Computed values

Calculations on Rb3Sb7 [R3m] with HSEsol yield an enthalpy of formation of -0.3 eV atom⁻¹. Calculations on Sc2NiIr5B [I4mm] with r2SCAN meta-GGA yield an enthalpy of formation of -0.8 eV atom⁻¹. Calculations on ordered Hg0.5Cd0.5Se [P-4m2] with r2SCAN+rVV10 yield an enthalpy of formation of -0.5 eV atom⁻¹. Calculations on CdS [Pm-3n] with DFT (PBE) yield an enthalpy of formation of -0.6 eV atom⁻¹. Measurements on CdS (ZnS type) find a formation enthalpy of -162 kJ/mol. With r2SCAN meta-GGA, we obtain for EuClF [P4/nmm] an enthalpy of formation of -3.5 eV atom⁻¹. Calculations on Dy2O3 [P6322] with r2SCAN meta-GGA yield an enthalpy of formation of -3.5 eV atom⁻¹. In the lab, Dy2O3 (Ia-3) shows a formation enthalpy of -3.8619 eV/atom (298 K). With r2SCAN+U, we obtain for Mn2VO6 [P42/mnm] an enthalpy of formation of -2.1 eV atom⁻¹. Calculations on NaAgFeF6 [C2] with r2SCAN+U yield an enthalpy of formation of -2.3 eV atom⁻¹. Calculations on NaAg3I4 [P-43m] with r2SCAN+rVV10 yield an enthalpy of formation of -0.5 eV atom⁻¹. With r2SCAN meta-GGA, we obtain for half-Heusler TaPtGa an enthalpy of formation of -0.7 eV atom⁻¹. With HSE06 hybrid DFT, we obtain for EuSi(PO4)2 [C2/m] an enthalpy of formation of -2.7 eV atom⁻¹. With r2SCAN+rVV10, we obtain for RbSm2Ag3Se5 [Cmcm] an enthalpy of formation of -1.3 eV atom⁻¹.